Computed values

[rev-vdW-DF2] HI* on Mo₃Si(110) (Si-terminated) with 6.7 I per nm² pre-adsorbed, slab cell with a surface area of 1.35 nm² (remark: this method missed its lab check on clean surfaces; an adsorbed state may be short-lived; it binds differently on the clean surface): change in adsorption energy from the clean surface (positive if weaker) = 0.26 eV
[r2SCAN+rVV10//rev-vdW-DF2] SiH₄/(CH₃)₃CN-covered tetragonal MoSi₂(112) (Si-terminated, 2.4 (CH₃)₃CN/nm²), slab cell with a surface area of 1.65 nm² (remark: the same calculation in rev-vdW-DF2 missed its lab check on clean surfaces; the clean surface's cell may differ in width): change in adsorption energy from the clean surface (positive if weaker) = -0.04 eV
[optB88-vdW//rev-vdW-DF2] CH3OH adsorbed on Rh(111) precovered with 1.3 acac per nm², 1.57 nm² cell, acac: acetylacetonate (remark: the same calculation in rev-vdW-DF2 missed its lab check on clean surfaces; the clean surface's cell may differ in width): change in adsorption energy from the clean surface (positive if weaker) = -0.21 eV
[r2SCAN+rVV10//rev-vdW-DF2] Rh(CH₂CHCH₂)(CO)₂ on Al/Rh-terminated RhAl(110) with 15.8 preadsorbed Al atoms/nm², slab cell with a surface area of 1.01 nm² (remark: the same calculation in rev-vdW-DF2 missed its lab check on clean surfaces; the surface itself rearranges; it binds differently on the clean surface): change in adsorption energy from the clean surface (positive if weaker) = 1.42 eV